Computed values

[r2SCAN] amorphous mixed oxide of indium, gallium and zinc in the atomic proportions 5:1:3, O atom (bonded to 3 In and 1 Zn; 2.70 Å from the defect) at interstitial H (charge -1; as H on metal; nearest metals Zn at 1.7 Å, Zn at 1.8 Å, Zn at 1.9 Å, In at 3.3 Å and In at 3.3 Å) (remark: such values missed their lab check; a learned potential made the glass; usually not the lowest form at this charge): NQCC C_Q for ¹⁷O = 2.25 MHz, η (EFG) = 0.08
[RPBE ΔSCF on r²SCAN+rVV10 geometries] Mo(110), with half a layer of O in threefold hollows (2×1), surface Mo atom (bonded to 2 O and 10 Mo, and to Cl of the adsorbate; 1.1 Å below the adsorbate-free surface's top heavy atom) beside intact adsorbed AlMe2Cl, coverage 0.89 per nm² (remark: its lab check passed, but had no case like this; at best metastable, as a reacted form is lower): Mo 3d5/2 BE (vs. EF, one-point calibration to experiment) = 228.28 eV, Mo 3d5/2 binding energy shift relative to the substrate peak = 0.39 eV
[ωB97X-D3(BJ)] transition state of the gas-phase reaction WF6 + cyclo[NHSiH2NHSiH2] → W(cyclo[NSiH2NHSiH2])F5 + HF, singlet path; second reactant: a molecular model of a silazane ring of two Si; surface modeled: silicon nitride: H-F distance (forming bond) = 1.03 Å, MBO(H···F) for the bond being formed = 0.70
[r²SCAN+rVV10] a-Al2O3 (7.2 OH/nm²), reaction O-H* + Hf(NMe2)4 → O-Hf(NMe2)3* + HNMe2 (Hf(NMe2)4 = tetrakis(dimethylamido)hafnium) at a full inhibitor layer of ethanol (bound by EtOH + OH* → C2H5O* + H2O; 5.4 per nm²), simulation cell cross-section 1.11 nm² (remark: not checked against measurements; a surface atom is drawn up, over an unknown barrier; from a constrained structure, not a true saddle; one patch of a glass that a learned potential made; the slab has a lower form; the top may be a constrained point on the way into the layer): ΔE‡ relative to the separated reactants = 0.53 eV